{"formula": "AgZnGaS3", "sg": "Cm", "case": "Ga on Zn's site, in the growth that favours it most", "xc": "r2SCAN with HSE06 band edges", "formation energy at the VBM for charge state +1 [eV]": -0.66, "formation energy at the VBM for charge state 0 [eV]": 1.24, "formation energy at the VBM for charge state -1 [eV]": 3.33}
{"formula": "ordered In0.5Al0.5P", "sg": "P-4m2", "case": "Sn_In, in the growth environment that most promotes this defect", "xc": "r2SCAN with HSE06 band edges", "remark": "further charges may be stable", "formation energy at the VBM for charge state +1 [eV]": -0.99, "formation energy at the VBM for charge state -1 [eV]": 3.49}